First-principles data

Crystal; Symmetry; System; Functional; V/N [Å³/atom]
rhombohedral Mg4Zn3O7; R3m; -; CHGNet 0.3.0 (machine-learned potential); 9.9
cubic ordered Mg0.25Zn0.75S; Pm-3m; -; SevenNet-l3i5 (machine-learned potential); 17.1
rhombohedral TaNbCSi; R3m; -; GGA-PBE; 14.2
HfZrTi2N4; Cmmm; +1.5% biaxial strain in the (001) plane; GGA-PBE; 11.1